Computed values

Within r2SCAN, a Ga atom (bonded to 5 O; 3.69 Å from the defect) at interstitial H (charge +1; as a hydroxyl; nearest metals Zn at 2.4 Å, Zn at 2.5 Å, In at 2.5 Å, Ga at 2.7 Å and In at 2.7 Å) in amorphous In-Ga-Zn oxide (In:Ga:Zn = 2:1:3) (remark: such values missed their lab check; a learned potential made the glass; includes a lasting rearrangement of the glass) is found to have a C_Q(⁷¹Ga) of -12.6 MHz and a quadrupole asymmetry parameter η of 0.87.
Within LAK on r2SCAN geometries, a Ga atom (bonded to 5 O; 3.65 Å from the defect) at an O vacancy holding two H (charge 0; as two H on metals; the missing O was bonded to 2 In and 1 Zn; nearest metals Zn at 2.0 Å, In at 2.1 Å, Zn at 2.9 Å, In at 3.1 Å and Zn at 3.4 Å) in amorphous In-Ga-Zn oxide (In:Ga:Zn = 2:1:2) (remark: such values missed their lab check; a learned potential made the glass; includes a lasting rearrangement of the glass) is found to have a C_Q(⁷¹Ga) of -14.2 MHz.
A Ga atom (bonded to 5 O; to 4 O without the defect; 2.55 Å from the defect) at interstitial H (charge -1; as a hydroxyl; nearest metals Ga at 2.4 Å, Ga at 2.5 Å, Ga at 2.8 Å, Ga at 3.0 Å and Ga at 3.0 Å) in amorphous form of Ga2O3 was studied in r2SCAN (remark: such values missed their lab check; a learned potential made the glass; metals trap two of the electrons; includes a lasting rearrangement of the glass), where its C_Q(⁷¹Ga) equals 18.5 MHz and its quadrupole asymmetry parameter η equals 0.16.
Within HSE06 on r2SCAN geometries, a Ga atom (bonded to 4 O; to 5 O without the defect; 2.09 Å from the defect) at an O vacancy (charge +2; the missing O was bonded to 2 Ga and 1 Zn; nearest metals Ga at 2.0 Å, Ga at 2.1 Å, Zn at 2.1 Å, Ga at 2.2 Å and Ga at 3.2 Å) in non-crystalline Ga-Zn oxide of metal composition Ga:Zn = 1:1 (remark: such values missed their lab check; a learned potential made the glass; includes a lasting rearrangement of the glass) is found to have a C_Q(⁷¹Ga) of -17.6 MHz.
A Ga atom (bonded to 4 O at 1.83 to 1.87 Å) (the lower in coupling of 2 such) in amorphous Ga-Zn oxide (Ga:Zn = 2:1) (defect-free, quenched sample 3) was studied in LAK on r2SCAN geometries (remark: such values missed their lab check; a learned potential made the glass), where its C_Q(⁷¹Ga) equals -16.2 MHz.
Within HSE06 on r2SCAN geometries, a Ga atom (bonded to 5 O; 3.22 Å from the defect) at interstitial H (charge -1; as a hydroxyl; nearest metals Ga at 2.5 Å, Ga at 2.5 Å, Ga at 2.7 Å, Ga at 2.9 Å and Zn at 2.9 Å) in In-Ga-Zn oxide (amorphous, 1:4:1 metal atomic ratio) (remark: such values missed their lab check; a learned potential made the glass; metals trap two of the electrons, and in HSE06 such forms are almost never as stable as charge +1; includes a lasting rearrangement of the glass) is found to have a C_Q(⁷¹Ga) of 11.1 MHz.
A Ga atom (neighbours O at 1.85, 1.96, 1.97 and 2.19 Å; H at 1.60 Å; nearest metal Ga at 3.04 Å; 1.6 Å from the defect) at interstitial H (charge -1; as H on metal; nearest metals Ga at 1.6 Å, Zn at 2.1 Å, In at 2.8 Å, Zn at 3.0 Å and Zn at 3.2 Å) in In-Ga-Zn oxide (amorphous, 1:2:1 metal atomic ratio) was studied in r2SCAN (remark: such values missed their lab check; a learned potential made the glass; usually not the lowest form at this charge), where its C_Q(⁷¹Ga) equals -31.5 MHz and its quadrupole asymmetry parameter η equals 0.27.
Within HSE06 on r2SCAN geometries, a Ga atom (bonded to 4 O; 3.05 Å from the defect) at interstitial H (charge -1; as a hydroxyl; nearest metals Zn at 2.3 Å, Ga at 2.3 Å, Ga at 2.4 Å, Ga at 2.7 Å and Ga at 3.0 Å) in non-crystalline Ga-Zn oxide of metal composition Ga:Zn = 5:1 (remark: such values missed their lab check; a learned potential made the glass; metals trap two of the electrons; includes a lasting rearrangement of the glass) is found to have a C_Q(⁷¹Ga) of -18.5 MHz.
Within LAK on r2SCAN geometries, a Ga atom (bonded to 4 O; 3.21 Å from the defect) at interstitial H (charge -1; as a hydroxyl; nearest metals Ga at 2.5 Å, Ga at 2.5 Å, Ga at 2.6 Å, Ga at 2.6 Å and Ga at 3.0 Å) in non-crystalline In-Ga oxide of metal composition In:Ga = 1:5 (remark: such values missed their lab check; a learned potential made the glass; metals trap two of the electrons, and in HSE06 such forms are almost never as stable as charge +1) is found to have a C_Q(⁷¹Ga) of -16.6 MHz.
Within LAK on r2SCAN geometries, a Ga atom (with a share of the trapped electrons; neighbours O at 1.89, 1.90 and 1.93 Å; nearest metal Zn at 2.53 Å; 1.65 Å from the defect) at an O vacancy (charge 0; the missing O was bonded to 1 In, 1 Ga and 1 Zn; nearest metals Zn at 1.5 Å, Ga at 1.7 Å, In at 2.5 Å, In at 3.1 Å and Ga at 3.4 Å) in In-Ga-Zn oxide (amorphous, 3:2:1 metal atomic ratio) (remark: such values missed their lab check; a learned potential made the glass) is found to have a C_Q(⁷¹Ga) of -18.7 MHz and a quadrupole asymmetry parameter η of 0.15.
Within HSE06 on r2SCAN geometries, a Ga atom (bonded to 4 O and 1 H; to 5 O without the defect; 1.77 Å from the defect) at an O vacancy holding one H (charge +1; as H on metal; the missing O was bonded to 1 In, 2 Ga and 1 Zn; nearest metals Ga at 1.8 Å, Zn at 1.8 Å, In at 2.2 Å, Ga at 2.9 Å and In at 3.7 Å) in In-Ga-Zn oxide (amorphous, 2:1:1 metal atomic ratio) (remark: such values missed their lab check; a learned potential made the glass) is found to have a C_Q(⁷¹Ga) of 33.8 MHz.
Within r2SCAN, a Ga atom (bonded to 4 O; 3.85 Å from the defect) at an O vacancy holding one H (charge +1; as H on metal; the missing O was bonded to 4 In; nearest metals In at 2.0 Å, In at 2.0 Å, In at 2.3 Å, In at 3.6 Å and In at 3.6 Å) in amorphous In-Ga-Zn oxide (In:Ga:Zn = 5:1:3) (remark: such values missed their lab check; a learned potential made the glass; the sign means little, as η is near 1) is found to have a C_Q(⁷¹Ga) of -20.5 MHz and a quadrupole asymmetry parameter η of 0.91.
A Ga atom (with a share of the trapped electrons; neighbours O at 1.85, 1.90 and 1.93 Å; nearest metal Ga at 2.44 Å; 1.69 Å from the defect) at an O vacancy (charge 0; the missing O was bonded to 1 In and 2 Ga; nearest metals Ga at 1.7 Å, Ga at 1.8 Å, In at 2.6 Å, In at 3.2 Å and Zn at 3.5 Å) in In-Ga-Zn oxide (amorphous, 2:3:1 metal atomic ratio) was studied in LAK on r2SCAN geometries (remark: such values missed their lab check; a learned potential made the glass), where its C_Q(⁷¹Ga) equals -14.5 MHz and its quadrupole asymmetry parameter η equals 0.77.
Within LAK on r2SCAN geometries, a Ga atom (bonded to 5 O; 3.31 Å from the defect) at an O vacancy (charge +2; the missing O was bonded to 3 Ga; nearest metals Ga at 2.2 Å, Ga at 2.6 Å, Ga at 2.6 Å, Ga at 3.1 Å and Ga at 3.2 Å) in non-crystalline In-Ga oxide of metal composition In:Ga = 1:2 (remark: such values missed their lab check; a learned potential made the glass; includes a lasting rearrangement of the glass) is found to have a C_Q(⁷¹Ga) of 13.8 MHz.
Within HSE06 on r2SCAN geometries, a Ga atom (with a share of the trapped electrons; neighbours O at 1.87, 1.90 and 1.93 Å; nearest metal In at 2.72 Å; 1.76 Å from the defect) at an O vacancy (charge 0; the missing O was bonded to 2 In and 2 Ga; nearest metals Ga at 1.8 Å, In at 1.9 Å, Ga at 2.4 Å, In at 2.6 Å and Ga at 3.4 Å) in low-density amorphous InGaZnO4 (5.53 g/cm³) (remark: such values missed their lab check; a learned potential made the glass) is found to have a C_Q(⁷¹Ga) of -13.3 MHz and a quadrupole asymmetry parameter η of 0.70.
A Ga atom (bonded to 6 O at 1.92 to 2.33 Å) in amorphous In-Ga-Zn oxide (In:Ga:Zn = 3:1:1) (defect-free, quenched sample 8) was studied in LAK on r2SCAN geometries (remark: such values missed their lab check; a learned potential made the glass), where its C_Q(⁷¹Ga) equals 17.0 MHz.
A Ga atom (bonded to 4 O; 3.85 Å from the defect) at interstitial H (charge -1; as H on metal; nearest metals Zn at 1.6 Å, Zn at 1.7 Å, Zn at 2.9 Å, Zn at 3.1 Å and Zn at 3.2 Å) in amorphous In-Ga-Zn oxide (In:Ga:Zn = 1:3:6) was studied in r2SCAN (remark: such values missed their lab check; a learned potential made the glass; usually not the lowest form at this charge; includes a lasting rearrangement of the glass), where its C_Q(⁷¹Ga) equals 5.3 MHz and its quadrupole asymmetry parameter η equals 0.62.
Within LAK on r2SCAN geometries, a Ga atom (with a share of the trapped electrons; neighbours O at 1.90, 1.91, 2.07 and 2.12 Å; nearest metal Ga at 2.60 Å; 1.85 Å from the defect) at an O vacancy holding one H (charge -1; as H on metal; the missing O was bonded to 1 In and 2 Ga; nearest metals Ga at 1.8 Å, Ga at 2.0 Å, In at 2.4 Å, Ga at 2.8 Å and In at 3.1 Å) in non-crystalline In-Ga oxide of metal composition In:Ga = 2:1 (remark: such values missed their lab check; a learned potential made the glass; it may ionize in a larger cell; metals trap two of the electrons, and in HSE06 such forms are almost never as stable as charge +1) is found to have a C_Q(⁷¹Ga) of -23.0 MHz and a quadrupole asymmetry parameter η of 0.35.
A Ga atom (bonded to 4 O; 2.58 Å from the defect) at interstitial H (charge -1; as a hydroxyl; nearest metals Ga at 2.3 Å, In at 2.4 Å, Ga at 2.6 Å, In at 2.6 Å and In at 3.4 Å) in non-crystalline In-Ga oxide of metal composition In:Ga = 3:1 was studied in r2SCAN (remark: such values missed their lab check; a learned potential made the glass; it may ionize in a larger cell; metals trap two of the electrons, and in HSE06 such forms are almost never as stable as charge +1), where its C_Q(⁷¹Ga) equals -15.6 MHz and its quadrupole asymmetry parameter η equals 0.36.
A Ga atom (bonded to 4 O at 1.83 to 1.85 Å) (the higher in coupling of 2 such) in In-Ga-Zn oxide (amorphous, 1:3:2 metal atomic ratio) (non-defective cell, melt-quench realization 8) was studied in LAK on r2SCAN geometries (remark: such values missed their lab check; a learned potential made the glass), where its C_Q(⁷¹Ga) equals 21.4 MHz.
A Ga atom (bonded to 4 O; 3.72 Å from the defect) at an O vacancy holding two H (charge 0; as two H on metals; the missing O was bonded to 4 Zn; nearest metals Zn at 1.9 Å, Zn at 1.9 Å, Zn at 1.9 Å, Zn at 2.2 Å and Ga at 3.5 Å) in In-Ga-Zn oxide (amorphous, 5:1:6 metal atomic ratio) was studied in LAK on r2SCAN geometries (remark: such values missed their lab check; a learned potential made the glass), where its C_Q(⁷¹Ga) equals -7.0 MHz.